When In₂AlPAs₂ [Imm2, orthorhombic] is calculated with GW (G0W0 from PBE), the calculated smallest direct gap is 1.196 eV.
When Ni₃Sb [P6₃/mmc, hexagonal] (+1.5% biaxial strain in the (0001) plane, other dimensions held) is calculated with GGA-PBEsol, the mean NN distance is 2.588 Å, the minimum distance from Ni to its nearest neighbors is 2.575 Å and the maximum distance from Ni to its first-shell neighbors is 2.725 Å.
We ran HSEsol on BiIn₂GaO₆ [R3, rhombohedral] and found that its calculated electronic band gap is 2.81 eV.
We ran MEAM (force field) on AlN (+0.8% biaxial strain in the (11-20) plane) and found that its E_strained − E_unstrained is 1.296 meV atom⁻¹ and its ⟨σ∥⟩ (tension positive) is 2.529 GPa.
We ran GGA-PBEsol on VCrB₇C [Pm, monoclinic] (+1.5% biaxial strain in the (001) plane) and found that its calculated electronic band gap is 0.00 eV.
When SnGe₄STe₄ [R3m, rhombohedral] (+0.75% biaxial strain in the (11-20) plane) is calculated with rev-vdW-DF2, the E_strained − E_unstrained is 0.660 meV atom⁻¹ and the ⟨σ∥⟩ (tension positive) is 0.573 GPa.
When Au₃Zn [Pm3̄m, cubic] (on the lattice of Au3Cd) is calculated with GGA-PBEsol (remark: doubtful), the average vF is 9.841 10⁵ m/s.
We ran r²SCAN on a freestanding sheet of SnHfSSe₃ and found that its mean NN distance is 2.618 Å, its z_max − z_min of the atomic positions is 3.135 Å, its length of lattice vector a is 3.748 Å, its unit-cell edge length b is 6.629 Å and its avg. NN distance at the Hf site (6 neighbors) is 2.648 Å.
When wurtzite BeO [P63mc] (+1.2% biaxial strain in the (0001) plane) is calculated with SevenNet-l3i5+D3(BJ) (machine-learned potential), the E_strained − E_unstrained is 3.053 meV atom⁻¹ and the ⟨σ∥⟩ (tension positive) is 5.832 GPa.
We ran HSEsol on a freestanding sheet of SnO (+1.2% uniaxial strain along a shortest lattice vector) and found that its calculated electronic band gap is 3.88 eV.
When LaSnAlTiO₆ [F4̄3m, cubic] is calculated with GGA-PBE (remark: doubtful), the reciprocal of the direction-averaged inverse hole effective mass is 0.883 mₑ.
We ran SevenNet-l3i5 (machine-learned potential) on AlNbO₄ [P2₁, monoclinic] and found that its volume per atom is 10.2 Å³ per atom.